Calculations on BaSc₂Te₄ (P2/m) with r2SCAN yield a density of 4.85 g/cm³, an energy above competing phases of 44 meV/atom and a cohesive energy of 4.35 eV/atom.